DFT results

crystal & space group & system & method & calculated E$_g$ [eV] \\
\hline
AlIn$_2$N$_2$P & P3m1, No. 156 & - & HSE06 & 0.00 \\
GeAs$_4$S$_7$ & P-3m1, No. 164 & - & HSE06 & 0.88 \\
iron(III) bromide (FeBr$_3$) & R-3, No. 148 & at 2 GPa & HSE06 & 2.27 \\
MgHf3Ir2NiIn2 & Amm2 & - & PBEsol & 0.00 \\
CsRbSn$_2$O$_3$ & R-3m, No. 166 & +2.4% shear strain between [1-100] and [0001] & r2SCANh & 1.91 \\
Au$_2$CdGeSe$_2$Te$_2$ & Fmm2, No. 42 & - & AM05 & 0.00 \\
RbBaCl3 & R-3 & on the lattice of RbPbCl3 & evGW0@r2SCAN & 8.22 \\
SrCaNI & P6$_3$mc, No. 186 & - & r2SCAN & 2.53 \\
V$_7$Co & Im-3m, No. 229 & - & HISS & 0.00 \\
C$_{14}$H$_{16}$Cl$_2$N$_2$O$_6$ & P-1, No. 2 & at 0.5 GPa & DD-RSH-CAM & 4.21 \\
C$_{16}$H$_{12}$S$_2$ & P2$_1$, No. 4 & - & HSE06+D3 & 3.55 \\
NiCu$_2$Mn$_2$O$_6$ & R3, No. 146 & - & B1WC & 1.48 \\